Simulation summary

According to DFT-PBE, Ca3Ag3SbPAs (space group P-6) (remark: doubtful: it includes the strain energy of another functional's geometry) has a Ca<sub>3</sub>Ag<sub>3</sub>P<sub>2</sub>As–Ca<sub>3</sub>Ag<sub>3</sub>Sb<sub>2</sub>As mixing energy (P31m endmembers as reference) of 11.82 meV per atom.